Calculated properties

| crystal | space group | system | functional | remark | calculated smallest direct gap [eV] |
|---|---|---|---|---|---|
| TaAsO5 | - | (100) film, about 10 Å thick (on the ordered crystal's own axes), with S for the outermost O | MS0 | - | 1.606 |
| GeSiSn2 | P21/m | (001) surface, H-terminated 20.9 Å slab | TASK | - | 0.731 |
| BiNSr2Zn | P21/m | (010) surface, slab thickness = 4.2 Å | DFT-r2SCAN | - | 0.606 |
| BeTlBr3 | C2/m | (001) surface, 10.8 Å film | r2SCAN+rVV10 | - | 4.111 |
| CuIn2PSe2 | I-4m2 | (100) surface, 4.1 Å film | DFT-HSE06 | - | 1.425 |
| Hf3S2Se8Ti2 | C2/m | two-dimensional crystal, number of layers: 1 | r2SCAN+D3(BJ) | - | 0.350 |
| AgLiMoO4 | I-4 | (100) surface, slab thickness = 10.1 Å | HSEsol | - | 4.482 |
| Hf3ZrSeTe7 | Cm | sheet, 1 layer | HSE06+D3(BJ) | doubtful | 0.238 |
| Cd6SSe5 | Cmmm | (010) surface, slab thickness = 16.8 Å | DFT-HSE06 | - | 1.298 |
| Cs4H5K | - | (11-20)-oriented slab, ~9 Å thick, indexed on the ordered crystal's axes, outermost Cs replaced by Rb | PBEsol+D3(BJ) | - | 2.567 |
| B2PbSe4 | I422 | (100) surface, slab thickness = 14.8 Å | DFT-HSE06 | - | 2.480 |
| ReO3-type calcium zirconium hexafluoride | - | - | DFT (LDA) | - | 6.959 |